Simulation summary

Crystal	Case	Theory	Remark	Kinematic threshold energy Eth of incident H ions for any lasting lattice damage [eV]	Kinematic threshold energy Eth of incident He ions for any lasting lattice damage [eV]	Kinematic threshold energy Eth of incident B ions for any lasting lattice damage [eV]	Kinematic threshold energy Eth of incident F ions for any lasting lattice damage [eV]	Kinematic threshold energy Eth of incident Ar ions for any lasting lattice damage [eV]	Kinematic threshold energy Eth of incident As ions for any lasting lattice damage [eV]
HfO2	primary knock-on hafnium atom, monoclinic baddeleyite structure, axes a < b < c, β = 99°, bonded to 7 O, 192-atom cell at 0 K, kicked about 3° off [100], 33° from pointing at a bonded neighbour, on a line that passes 1.1 Å from the O atom 1.7 Å ahead	r²SCAN molecular dynamics	this method missed its lab check in oxides; may be off, as a trajectory didn't conserve energy well; the damage lies in a narrow window, as a stronger kick left none; from the kinematics of one head-on collision with a free atom	613	160	63.6	39.4	22.9	16.4